r2SCAN meta-GGA predicts that ordered Zr0.25Ti0.75GeSi (C222) has a calculated energy gap of 0.00 eV. LAK predicts that the (110) surface plane of beta-mercury sulfide (F-43m) (16.6-Å-thick slab) has an ionization potential (IP) of 5.84 eV. As measured, HgS (phase not stated) has an ionisation energy of 5.9 eV (photoelectric threshold). optB88-vdW predicts that TiSnS2Se2 (P3m1) has a DOS near E_F (about ±0.4 eV) of 0.161 states/eV per atom. DFT (PBE) gives the (110) surface plane of TiAu4 (I4/m) (9.1-Å-thick slab) a DOS near E_F (about ±0.2 eV) of 0.787 states/eV per atom.